The neutral point defect V_Mn in CuMnSb (space group I-4m2, No. 119) (24-atom cell, from the pure elements) was studied in r2SCAN (remark: doubtful: it includes the strain energy of another functional's geometry), where its defect formation energy equals -0.12 eV.
The neutral point defect V_N in Cu4BN2Cl (space group P4/mmm, No. 123) (32-atom cell, from the pure elements) was studied in PBEsol (remark: doubtful), where its defect formation energy equals 2.17 eV.
The neutral point defect V_N in epsilon-Ti2N (space group P4_2/mnm, No. 136) (24-atom cell, N-rich) was studied in PET-MAD-S 1.6 (machine-learned potential), where its defect formation energy equals 4.84 eV.
Within WC, the neutral point defect V_Mg (12-fold site) in hexagonal Laves phase CaMg2 (36-atom cell, Mg-rich) (remark: doubtful: it includes the strain energy of another functional's geometry) is found to have a defect formation energy of 1.15 eV.
Within MACE-MPA-0 (machine-learned potential), a neutral Nb vacancy (site 5 of 5) in TaNb5C2N4 (space group P1) (24-atom cell, from the pure elements) is found to have a defect formation energy of 2.24 eV.
The neutral point defect F_i in ordered Hf0.5Ti0.5O2 (space group P-42_1m, No. 113) (24-atom cell, from the pure elements) was studied in SevenNet-0 (machine-learned potential), where its defect formation energy equals -0.06 eV.
The neutral point defect Mg_i in ordered Cd0.75Mg0.25Se (space group R-3m, No. 166) (32-atom cell, from the pure elements) was studied in PBEsol, where its defect formation energy equals 0.06 eV.
Within PBEsol+D3(BJ), the neutral point defect V_Zn in ordered ZnS0.5Se0.5 (space group P-4m2, No. 115) (under -0.8% of biaxial strain in the (001) plane, 32-atom cell, from the pure elements) (remark: doubtful: it includes the strain energy of another functional's geometry) is found to have a defect formation energy of 3.60 eV.
Within MACE-MPA-0 (machine-learned potential), the neutral point defect V_Sn in CdSnPAs (space group R3m, No. 160) (28-atom cell, from the pure elements) is found to have a defect formation energy of 1.20 eV.
The neutral point defect O_i in Zr2CO (space group P4/mmm, No. 123) (32-atom cell, from the pure elements) was studied in r2SCAN, where its defect formation energy equals -2.05 eV.
The neutral point defect Bi_Te (next to 3 Ge) in a sheet of GeBi2Te4 (under +1% of biaxial strain in its plane, 28-atom cell, from the pure elements) was studied in PET-OMat-S (machine-learned potential), where its defect formation energy equals 0.91 eV.
Within PET-OMAD-S (machine-learned potential), a neutral Au vacancy in Hf2Au (space group I4/mmm) (under -0.75% of biaxial strain in the (001) plane, 27-atom cell, Hf-rich) is found to have a defect formation energy of 0.74 eV.
Within PET-OMAD-S (machine-learned potential), the neutral point defect V_S (3-fold site) in ordered P2S1.5Se1.5 (space group Cm, No. 8) (30-atom cell, from the pure elements) (remark: doubtful: it includes the strain energy of another functional's geometry) is found to have a defect formation energy of 1.43 eV.
Within PBE, the neutral point defect V_Ti (next to 4 C and 2 N) in Ti4CN3 (space group P4/mmm, No. 123) (32-atom cell, from the pure elements) (remark: doubtful: it includes the strain energy of another functional's geometry) is found to have a defect formation energy of 5.55 eV.
The neutral point defect S_Se in LiCrSSe (space group R3m, No. 160) (28-atom cell, from the pure elements) was studied in PBE, where its defect formation energy equals -0.31 eV.
A neutral N vacancy (next to 3 Nb and 3 Ta) in ZrTa2Nb3N6 (space group Cm) (36-atom cell, from the pure elements) was studied in r2SCAN, where its defect formation energy equals 2.97 eV.
Within PET-OMAD-S (machine-learned potential), the neutral point defect Cu_Li in LiCuIn2Se4 (space group I-4, No. 82) (32-atom cell, from the pure elements) is found to have a defect formation energy of 1.75 eV.
A neutral N interstitial in willemite-II Si3N4 (space group I-43d) (56-atom cell, N-rich) was studied in SevenNet-l3i5 (machine-learned potential), where its defect formation energy equals 4.47 eV.
A neutral C interstitial in ZnAg3 (space group P63/mmc) (24-atom cell, Zn-rich) was studied in PBEsol (remark: doubtful), where its defect formation energy equals 3.28 eV.
Within PBEsol, a neutral O vacancy (site 4 of 8) in SiO2 (space group P1) (24-atom cell, Si-rich) is found to have a defect formation energy of 1.36 eV.
Within PBEsol, the neutral point defect Cu_i in Ba2HfO4 (space group I4/mmm, No. 139) (35-atom cell, from the pure elements) is found to have a defect formation energy of 4.57 eV.
The neutral point defect V_Al in In2AlNP2 (space group P3m1, No. 156) (24-atom cell, from the pure elements) was studied in PBEsol (remark: doubtful), where its defect formation energy equals 2.47 eV.
Within r2SCAN, a neutral Al-on-Mg antisite in MgAl2 (space group I4/mmm) (27-atom cell, Mg-rich) is found to have a defect formation energy of -0.07 eV.
The neutral point defect I_i in gamma-CuI (32-atom cell, I-rich) was studied in PBEsol, where its defect formation energy equals 2.27 eV.